Computed values

DFT-PBE predicts that YLaP2O8 in I-4m2 has a highest zone-center phonon frequency of the computed cell of 1016 cm^-1.

DFT-r2SCAN gives the neutral O vacancy (site 2 of 4) in Pb2HfBa3O9 in P4/mmm (30-atom cell, from the pure elements) an E_f of 3.4 eV.

DFT-PBEsol gives the (11-20) facet of Zn3SSe2 in P3m1 (4.0 Å film) (remark: doubtful: it includes the strain energy of another functional's geometry) a γ_surf of 0.4 J/m2.

DFT-PBEsol predicts that Al9Ni2Ba in P6/mmm has a density of electronic states g(E) within roughly 0.4 eV on either side of the Fermi level of 0.349 states/eV per atom.

DFT-r2SCAN predicts that the (11-20) surface of AuNiPdSn in P3m1 (4.0 Å film) has a vacuum work function of 4.6 eV.

WC gives the (10-10) surface of HfSi in P63/mmc (15.9 Å film) a density of electronic states g(E) within roughly 0.2 eV on either side of the Fermi level of 0.272 states/eV per atom.

MACE-MPA-0 (machine-learned potential) gives neutral Al on the Cu site in Al8Cu4Lu in Immm (26-atom cell, from the pure elements) an E_f of 1.0 eV.

DFT-r2SCAN gives RuCo4 in C2/m a density of electronic states g(E) within roughly 0.2 eV on either side of the Fermi level of 0.804 states/eV per atom, a spin polarization around the Fermi energy of -34.34 % and a maximum local spin moment of 1.937 μ_B.

DFT (LDA) gives the (010) surface of PdIn2 in I4/mmm (9.1 Å film) (remark: doubtful: it includes the strain energy of another functional's geometry) a γ_surf of 0.9 J/m2.

DFT-PBE gives the (11-20) facet of AlGaSb2 in P3m1 (8.8 Å film) a calculated bandgap of 1.0 eV.

PET-OMAD-S (machine-learned potential) predicts that neutral Al on the Ti site (site 3 of 3) in Al9Nb3Ti4 in P4/mmm (32-atom cell, from the pure elements) has an E_f of 0.6 eV.

PBE+D3(BJ) predicts that Cl substituting for S (site 3 of 6) in PdZrWS6 in Cm (1 in 18) has a substitution energy E_sub of -0.6 eV.